Simulation summary

W (110) [Pm-3n] deposited on cubic Lu<sub>2</sub>O<sub>3</sub> (110) by r²SCAN+rVV10 with HSE06 band edges (remark: this method failed a lab check: a barrier's change between two metals on one substrate) → electron barrier 1.73 eV, hole barrier 3.98 eV
Pm-3m LuPd(110) on P63/mmc MnSb(10-10) by r²SCAN+rVV10 → work of separation 1.84 J/m², shortest distance across 2.64 Å, contact potential -1.11 eV
orthorhombic TaNi<sub>3</sub> (010) deposited on rhombohedral LaCuO<sub>2</sub> (11-20) by r²SCAN+rVV10 with HSE06 band edges (remark: this method failed a lab check: a barrier's change between two metals on one substrate) → electron barrier 1.01 eV, hole barrier 2.80 eV
cubic Al (111)/trigonal PbSb<sub>2</sub>O<sub>6</sub> (10-11) interface by r²SCAN+rVV10 (remark: this method failed a lab check: work of separation) → work of separation 1.99 J/m²
cubic Cu (100) deposited on orthorhombic ZnSiN<sub>2</sub> (100), fit 2 by r²SCAN+rVV10 with HSE06 band edges (remark: this method failed a lab check: a barrier's change between two metals on one substrate) → electron barrier 2.53 eV, hole barrier 2.35 eV
Cr–amorphous HfSiO<sub>4</sub> interface by r2SCAN (remark: a learned potential made the glass) → work function of the parted electrode 3.98 eV, unrelaxed work of separation 1.83 J/m²
Sb<sub>3</sub>Au–amorphous HfO<sub>2</sub> interface by r2SCAN (remark: a learned potential made the glass) → work function of the parted electrode 4.49 eV, unrelaxed work of separation 0.395 J/m²
cubic Al (111) deposited on trigonal SrMg<sub>2</sub>Bi<sub>2</sub> (0001) by r²SCAN+rVV10 with HSE06 band edges (remark: this method failed a lab check: a barrier's change between two metals on one substrate) → electron barrier 0.513 eV